Simulation summary

With TASK, we obtain for boron on the silicon site near the SiO2/silicon(001) interface (distance from interface 1 into the Si: 0.6 Å) (remark: one site in one model; shallow levels aren't counted) a charge state of lowest formation energy with E_F at the silicon valence band edge of 0.00 e and a thermodynamically stable charge state for E_F at the Si CBM of -1 e.